DFT results

ordered AlAs0.75P0.25 (P-43m) was studied in MACE-MPA-0 (machine-learned potential), where its bulk modulus equals 89 GPa.

Within GGA-PBEsol, VFeRu2 (Fm-3m) (at the lattice parameters of Ru2FeSn) is found to have a bulk modulus of 147 GPa.